Computed values

We ran LAK on r2SCAN geometries on an O atom (bonded to 3 Ga; 2.86 Å from the defect) at an O vacancy holding one H (charge +1; as H on metal; the missing O was bonded to 3 Ga; nearest metals Ga at 1.9 Å, Ga at 2.2 Å, Ga at 2.2 Å, Ga at 3.2 Å and Ga at 3.4 Å) in amorphous form of Ga₂O₃ (remark: such values missed their lab check; a learned potential made the glass) and found that its quadrupole coupling C_Q of ¹⁷O is 5.39 MHz.

When an In atom (bonded to 5 O at 2.05 to 2.22 Å) in amorphous In-Zn oxide (In:Zn = 2:1) (defect-free, quenched sample 8) is calculated with r2SCAN with semicore states (remark: such values missed their lab check, which had only other elements; a learned potential made the glass), the quadrupole coupling C_Q of ¹¹⁵In is 270 MHz.

We ran rev-vdW-DF2//r2SCAN+rVV10 on the reaction NH3(g) + CH3* → NH2* + CH4(g) (exchange with a surface group; the molecule's H atom bonds to the surface group's C atom, and the rest of the molecule stays on the surface) at a surface Ga atom on clean GaN(101̄0) but for one In atom in the closest like top site not directly bonded to the site (with an H-terminated N neighbour, 1.32 nm² supercell) (remark: not checked against measurements) and found that its adsorption energy before reaction (negative if bound) is -1.50 eV, its reaction energy (from the separated reactants to the separated products) is -0.91 eV, its reaction energy (from the separated reactants to the adsorbed products, before desorption) is -1.11 eV and its desorption energy of the gaseous product is 0.20 eV.

We ran HSE on H_i in a-In-W-O (In:W = 14:1) (mean of 9 sites, each with 2 In nearest neighbours) (remark: a learned potential made the glass; not checked against measurements; in r2SCAN it would probably ionise first at most sites) and found that its lowest single-hop barrier (charge -1, H moves among the metals) is 1.00 eV.

We ran LC-ωPBE-D3(BJ)/SMD//B3LYP-D4 on Al silicate Si-O scission by F⁻(aq) (cluster model SiF₃-OAl(OH)₂(H₂O)) (3 added explicit waters, c(etchant) = 1 mol/L, along the associative path) (remark: this method missed its lab check; includes the metal's uptake of water; the metal may hold too few waters; forms with a further bridge, which can be much lower, were left out) and found that its Gibbs energy of the reactant complex relative to the separated reactants (25 °C) is -12.7 kJ/mol, its Gibbs energy of the first transition state relative to the separated reactants (Si-F forms, 25 °C) is 6.2 kJ/mol, its Gibbs energy of the first intermediate relative to the separated reactants (adduct, 25 °C) is -23.0 kJ/mol, its Gibbs energy of the second transition state relative to the separated reactants (H transfer, 25 °C) is -10.1 kJ/mol, its Gibbs energy of the second intermediate relative to the separated reactants (adduct, 25 °C) is -15.7 kJ/mol and its Gibbs energy of the third transition state relative to the separated reactants (Si-O forms, 25 °C) is -0.9 kJ/mol.

When an O atom (neighbours Ga at 1.77 Å (which has 4 O), Ga at 1.82 Å (4 O); 3.6 Å from the defect) at an O vacancy with one H 2.1 Å away (charge -1; as H on metal; the missing O was bonded to 1 Ga and 2 Zn; the metals nearest to the vacant site are Zn at 1.4 Å, Ga at 1.6 Å, Zn at 2.8 Å, Zn at 3.4 Å and Zn at 3.6 Å) in amorphous form of InGaZnO₄ is calculated with HSE06 on r2SCAN geometries (remark: such values missed their lab check; a learned potential made the glass; metals trap two of the electrons, and in HSE06 such forms are almost never as stable as charge +1; the sign means little, as η is near 1), the quadrupole coupling C_Q of ¹⁷O is -4.92 MHz and the field-gradient asymmetry η is 0.92.

When a short-circuited CoAl/PbZr₀.₅Ti₀.₅O₃/CoAl (001) heterostructure with Co-terminated CoAl and with PbZr₀.₅Ti₀.₅O₃ in the tetragonal P4mm phase (17 cation planes thick, ending in PbO, ordered alloy, CsCl-type CoAl strained to fit the film, abrupt single-domain model) is calculated with r2SCAN+rVV10 (remark: not checked against measurements), the lower principal strain of the electrode to fit the film (positive if tensile) is 0.1 % and the higher principal strain of the electrode to fit the film (positive if tensile) is 0.1 %.

We ran r2SCAN+rVV10 on an O atom (in C5HF6O2; bonded to C, and to Ga of the surface; O-C 1.32 Å, O-surface Ga 1.87 Å) of reacted hexafluoroacetylacetone (enol) (split into C5HF6O2 (on Ga and N) and H (on N)) on bare GaN(10-10) (coverage 1.01 per nm²) (remark: other products may be lower) and found that its height above the adsorbate-free surface's top heavy atom is 1.8 Å.

We ran r²SCAN on interstitial oxygen near the interface of SiO₂ with Si₀.₅Ge₀.₅(001) pseudomorphically strained to Si (0.8 Å deep in Si₀.₅Ge₀.₅ from interface 2, bonded to 2 Si in the 0 charge state and to 2 Si in the -2 state) (remark: one site in one model; its rebonding leaves an atom further out short of a bond; not converged with the cell's size; its depth differs with its charge; the same calculation in HSE06 missed its lab check) and found that its effective correlation energy U (charge -1) is -1.55 eV.

We ran r2SCAN ΔSCF on r2SCAN+rVV10 geometries on a Mo atom (in F4Mo; bonded to 4 F, and to 2 Ta of the surface) of reacted MoF6 (split into F4Mo (on Ta) and 2 × F (on Ta)) on clean Ta(110) (θ = 0.81 nm⁻²) (remark: not checked against measurements; other products may be lower; less sure for a transition metal in a compound) and found that its core-level Mo 3d5/2 binding-energy shift (relative to Mo bonded to 6 F in gaseous MoF6, after adding the adsorbate-free surface's work function) is -10.57 eV, its initial-state part of the Mo 3d5/2 shift (relative to Mo bonded to 6 F in gaseous MoF6, after adding the adsorbate-free surface's work function) is -5.98 eV and its final-state (screening) part of the Mo 3d5/2 shift (relative to Mo bonded to 6 F in gaseous MoF6, after adding the adsorbate-free surface's work function) is -4.59 eV.

We ran r2SCAN molecular dynamics on the recoil ejection of Cl from the surface of HCl-treated Si(110) (starting termination of one H per top Si, uptake of 0.8 HCl per nm²) (T = 0 K, cell area A = 1.25 nm², E_recoil = 5.128 eV, outward and ⊥ surface, Cl bound to 1 surface Si, height −0.85 Å relative to the topmost atom, single trajectory) and found that its magnetic moment within the Cl's atomic spheres (at 10.04 fs) is 0.00 μB, its magnetic moment within the Cl's atomic spheres (at 21.86 fs) is 0.00 μB, its magnetic moment within the Cl's atomic spheres (at 35.03 fs) is 0.00 μB, its magnetic moment within the Cl's atomic spheres (at 50.43 fs) is 0.00 μB, its magnetic moment within the Cl's atomic spheres (at 72.43 fs) is 0.39 μB and its magnetic moment within the Cl's atomic spheres (at 96.63 fs) is 0.45 μB.

When an O atom (bonded to 3 In; 3.61 Å from the defect) at an O vacancy holding one H (charge -1; as H on metal; the missing O was bonded to 3 In and 1 Zn; nearest metals In at 2.0 Å, Zn at 2.2 Å, In at 2.3 Å, In at 2.3 Å and Ga at 3.0 Å) in a-In–Ga–Zn–O with cation ratio In:Ga:Zn = 3:1:1 is calculated with r²SCAN (remark: such values missed their lab check; a learned potential made the glass; it may ionize in a larger cell; metals trap two of the electrons, and in HSE06 such forms are almost never as stable as charge +1; includes a lasting rearrangement of the glass), the quadrupole coupling C_Q of ¹⁷O is 3.35 MHz and the field-gradient asymmetry η is 0.72.

We ran binary-encounter-Bethe (BEB) theory on Hartree-Fock orbitals with an ωB97M-V threshold on gaseous SnMe3(OCH2CF3) (name: trimethyl(2,2,2-trifluoroethoxo)tin) (remark: this method missed its lab check) and found that its peak total electron-impact ionization cross section is 19.6 Å².

We ran r2SCAN+rVV10//rev-vdW-DF2 on Ti(CH₃)Cl₃* → TiCl₃* + CH₃* on Ti-precovered, Al-terminated Al₃Ti(110) (17.9 Ti/nm²) (1.4 nm² of surface per periodic cell) (remark: the same calculation in rev-vdW-DF2 missed its lab check on clean surfaces' barriers; the saddle has no imaginary mode on a rigid slab; the surface itself rearranges; may include the slab's own magnetism) and found that its energy of the transition state relative to the gas-phase reactant is -6.49 eV.

We ran LAK on r2SCAN geometries on a Ga atom (bonded to 4 O; to 5 O without the defect; 3.50 Å from the defect) at an O vacancy holding two H (charge 0; as two H on metals; the missing O was bonded to 2 In and 2 Ga; nearest metals Ga at 1.6 Å, Ga at 1.9 Å, In at 2.9 Å, In at 3.4 Å and In at 3.5 Å) in a-In–Ga–Zn–O with cation ratio In:Ga:Zn = 3:2:1 (remark: such values missed their lab check; a learned potential made the glass; includes a lasting rearrangement of the glass) and found that its quadrupole coupling C_Q of ⁷¹Ga is 24.5 MHz.

We ran HSE on a P-on-Si substitution complexed with a Mg-on-Si substitution in β-trisilicon tetranitride (charge +1, spin 1, about C1 symmetry, nucleus: P with 4 N at 1.57 to 1.69 Å, part of the defect, 3.58 Å from the atom with the most spin) (remark: the isotropic part lacks core polarization) and found that its isotropic ³¹P hyperfine coupling a is -2.71 MHz and its axial ³¹P hyperfine coupling b (A∥ = a + 2b) is 0.47 MHz.

When a C atom (in a molecule with no bond to the surface; bonded to 3 H and Si; one of 6 alike) of intact adsorbed SiMe3(NHSiMe3) on clean Ir(111) (θ = 0.98 nm⁻²) is calculated with r2SCAN+rVV10 (remark: at best metastable, as a reacted form is lower), the bond length C-H is 1.09 Å, the bond length C-Si is 1.87 Å and the height above the adsorbate-free surface's top heavy atom is 6.0 Å.

We ran PBEsol on HSE06 geometries on Li at an interstitial site complexed with a Cu-on-Zn substitution in zinc monoxide (charge +1, spin 1/2, about C1 symmetry, nucleus: Zn with 4 O at 1.90 to 2.03 Å and 1 Li at 2.42 Å, 3.49 Å from the atom with the most spin) (remark: the isotropic part lacks core polarization) and found that its isotropic ⁶⁷Zn hyperfine coupling a is -3.73 MHz and its axial ⁶⁷Zn hyperfine coupling b (A∥ = a + 2b) is -0.41 MHz.

When the product complex of the gas-phase protolysis Ru(dmpd)2 + HI → Ru(dmpd)I + Hdmpd (singlet; Hdmpd: 2,4-dimethyl-1,3-pentadiene, dmpd: 2,4-dimethylpentadienyl) is calculated with PBE0-D3(BJ)//ωB97X-D3(BJ) (remark: not checked against measurements), the enthalpy at 298 K relative to the separated reactants is -100.6 kJ/mol.

When the gas-phase reaction HfI3 → HfI2 + I is calculated with a collision-limit estimate on ωB97M-V//PBE0-D3(BJ) with Lindemann falloff (remark: not checked against measurements; spin-contaminated), the log10 of an upper bound on the rate constant in s⁻¹ (300 °C, in 100 Pa of N2) is -16.3.

When gaseous Se(tBu)2 (name: bis(tert-butyl)selenium) is calculated with binary-encounter-Bethe (BEB) theory on G0W0 levels//ωB97X-D3(BJ) (remark: not checked against measurements), the total electron-impact ionization cross section at 8 eV is 0.0275 Å², the total electron-impact ionization cross section at 10 eV is 0.691 Å², the total electron-impact ionization cross section at 12 eV is 1.79 Å², the total electron-impact ionization cross section at 15 eV is 4.81 Å², the total electron-impact ionization cross section at 20 eV is 11.4 Å² and the total electron-impact ionization cross section at 30 eV is 20.7 Å².

We ran rev-vdW-DF2 on an ordered monolayer of the phosphonic acid C4H11O3P (R-PO(OH)2 → RPO3H* + ½ H2, R = butyl) on clean Pd(111) (coverage 5.09 molecules nm⁻², 1 per surface cell) (remark: not checked against measurements; r2SCAN+rVV10's magnetism here may be an artefact) and found that its reaction energy per molecule (from the uncoated surface and the gas, negative if favourable) is -1.11 eV, its reaction energy per area (from the uncoated surface and the gas, negative if favourable) is -5.6 eV/nm² and its work function of the uncoated surface is 5.57 eV.

We ran r2SCAN+rVV10 on one He atom on free-standing graphene with a divacancy rebuilt as three pentagons and three heptagons (at its physisorption site) and found that its distance from the sheet's mid-plane is 3.00 Å, its lateral distance from the defect's centre is 1.89 Å, its Bader charge of He is 0.00 e, its shortest distance from the guest He to the sheet's C is 3.37 Å, its largest displacement of an atom of the sheet is 0.00 Å and its net spin moment is 0.00 μB.

We ran r2SCAN+rVV10 on Ge(110), with one H on each top Ge atom, after replacing 4.4 H per nm² by Br (1.36 nm² cell) (remark: this method missed its lab check on level shifts) and found that its shift of the vacuum level from the unmodified surface (against the potential deep in the slab) is 1.04 eV.